Compound, Space group, Method, Mass density [g cm⁻³], E_compound − E_competing phases [meV atom⁻¹], Cohesive energy (E_coh) [eV atom⁻¹], Electronic density of states at the Fermi level N(EF) [per eV per atom]
filled skutterudite BaOs4Sb12, -, r2SCAN+rVV10, 9.53, -28, 4.36, 0.73
LiWN2, P63/mmc, r²SCAN, 9.46, 108, 5.47, 0.44